With r2SCAN+rVV10, we obtain for amorphous HfO₂ with a starting OH coverage of 6.7 nm⁻² and an adsorbed HCl loading of 6.7 nm⁻² (1.20 nm² surface cell) (remark: a rebuilt layer, which a real surface needn't reach; one patch of a glass that a learned potential made) an average Cl-Hf distance for added Cl with 1 bonded Hf neighbors of 2.761 angstrom.